DFT-r2SCAN gives the (10-10) surface of PtTi3N2 (P63/mmc) a vacuum work function of 3.71 eV. r2SCAN+rVV10 gives Hf₃SnO₈ (P1̄) a bulk modulus B_0 of 197 GPa. DFT-r2SCAN predicts that Co3AlSi5 (C2/c) has a modulus of rigidity of 62 GPa and a Young modulus of 167 GPa. DFT-PBEsol predicts that UNiAs₂ (P4/nmm) has a maximum local magnetic moment of 1.49 μ_B, a magnetic polarization J of 0.00 T, an abs((N_↑ − N_↓)/(N_↑ + N_↓)) at E_F of 0.00 % and an energetic preference for ferromagnetism over the lowest-lying alternative ordering of -34 meV per magnetic atom.